GeO2 (C2/m); PBE; lattice constant a: 11.33 Å; lattice constant b: 3.738 Å; lattice constant c: 6.644 Å
monoclinic ZrSnSe4 (P2/m), biaxial ε∥ = -3% in (100) ({0001} in hexagonal indices); PBE+D3(BJ); lattice constant a: 6.132 Å; lattice constant b: 3.657 Å; lattice constant c: 6.509 Å
InGaAl2Sb4 (P222), Cd substituting for In, 25% Cd; PBEsol; lattice constant a: 3.147 Å; lattice constant b: 7.747 Å; lattice constant c: 7.807 Å; mean distance from the doped site to its 6 nearest neighbours: 3.002 Å; change in volume per atom: -0.417 %
hexagonal aluminium monosulfide (AlS) (P63mc); r2SCAN+D3(BJ); lattice constant a: 3.558 Å; lattice constant c: 31.71 Å
Y3In2Al2GaN8 (Cm), Ti substituting for Y (site 3 of 3), 1 in 6; PBEsol; lattice constant a: 20.89 Å; lattice constant b: 3.180 Å; lattice constant c: 5.585 Å; mean distance from the doped site to its 6 nearest neighbours: 2.167 Å; change in volume per atom: -3.136 %
cubic Pt3In7 (Im-3m), Ga substituting for In (GaIn) (7-fold site), x_Ga = 7.14%; r²SCAN; lattice constant a: 9.467 Å; mean distance from the doped site to its 7 nearest neighbours: 2.833 Å; change in volume per atom: -1.542 %
tetragonal gallium monoarsenide (GaAs) (I-4m2), -3% biaxial strain in the (001) plane; PBEsol; lattice constant a: 3.883 Å; lattice constant c: 5.874 Å
trigonal YGaAl2N4 (P3m1); PBE; lattice constant a: 3.294 Å; lattice constant c: 10.81 Å
trigonal BaSrPt2As2 (P-3m1), K substituting for Ba (KBa), 1 of 4 replaced; PBEsol; lattice constant a: 4.245 Å; lattice constant c: 9.337 Å; mean distance from the doped site to its 12 nearest neighbours: 3.472 Å; change in volume per atom: -0.091 %
tetragonal tungsten hemiboride (W2B) (I4/mcm), C substituting for B (CB), x_C = 12.5%; PBEsol; lattice constant a: 5.513 Å; lattice constant c: 4.779 Å; mean distance from the doped site to its 10 nearest neighbours: 2.385 Å; change in volume per atom: -0.427 %
rhombohedral Mg2SnGeO6 (R3); PBE; lattice constant a: 5.182 Å; lattice constant c: 14.04 Å
orthorhombic ordered W0.25Mo0.75S2 (Pmm2), P substituting for S (PS) (site 3 of 4), 1 of 16 replaced; PBE+D3(BJ); lattice constant a: 3.163 Å; lattice constant b: 11.89 Å; lattice constant c: 5.475 Å; mean distance from the doped site to its 3 nearest neighbours: 2.416 Å; change in volume per atom: -1.083 %
monoclinic KLaTi2O6 (Cm); PBE; lattice constant a: 5.605 Å; lattice constant b: 5.584 Å; lattice constant c: 7.856 Å
tetragonal ordered FeSe0.5Te0.5 (P4/nmm); PBE+D3(BJ); lattice constant a: 3.559 Å; lattice constant c: 11.93 Å; density: 6.991 g/cm³; mean distance to the nearest neighbour: 2.435 Å; mean spacing of the layers: 5.967 Å
trigonal La5YO9 (P3m1); PBE; lattice constant a: 3.906 Å; lattice constant c: 18.41 Å
orthorhombic PtNiSi2 (Pmn21); PBE; lattice constant a: 3.514 Å; lattice constant b: 5.404 Å; lattice constant c: 5.849 Å
orthorhombic ordered Cd0.25Mg0.75O (Amm2), In substituting for Cd (InCd), 1 of 4 replaced; PBEsol; lattice constant a: 3.336 Å; lattice constant b: 7.915 Å; lattice constant c: 8.215 Å; mean distance from the doped site to its 4 nearest neighbours: 2.089 Å; change in volume per atom: 0.353 %
monoclinic Cd3SSe2 (Cm); PBEsol; lattice constant a: 22.06 Å; lattice constant b: 4.247 Å; lattice constant c: 6.930 Å; density: 5.393 g/cm³; mean distance to the nearest neighbour: 2.573 Å; β of the conventional cell: 90.02 °
rhombohedral Li2TaNbO6 (R3), Zr substituting for Ta (ZrTa), 1 of 4 replaced; PBEsol; lattice constant a: 5.149 Å; lattice constant c: 13.88 Å; mean distance from the doped site to its 6 nearest neighbours: 2.080 Å; change in volume per atom: 1.214 %
GeSi5 (Imm2), Al substituting for Ge, 1 in 5; PBE; lattice constant a: 3.902 Å; lattice constant b: 11.71 Å; lattice constant c: 5.540 Å; mean distance from the doped site to its 4 nearest neighbours: 2.446 Å; change in volume per atom: 0.403 %
orthorhombic ordered Sn0.75Si0.25O2 (Cmmm); PBEsol; lattice constant a: 6.533 Å; lattice constant b: 6.546 Å; lattice constant c: 6.184 Å
Nb3In (Pm-3n), Zn substituting for In, 1 in 8; PBEsol; lattice constant a: 5.239 Å; mean distance from the doped site to its 12 nearest neighbours: 2.866 Å; change in volume per atom: -0.999 %
Li3N (P6/mmm), under +1% of biaxial strain in the (0001) plane; PBEsol; lattice constant a: 3.645 Å; lattice constant c: 3.845 Å [expt.: unstrained Li3N (α, P6/mmm): a = 3.648, c = 3.875 Å]
rock salt scandium(III) nitride, S substituting for N (SN), 1 of 16 replaced; PBEsol; lattice constant a: 4.517 Å; mean distance from the doped site to its 6 nearest neighbours: 2.402 Å; change in volume per atom: 3.092 %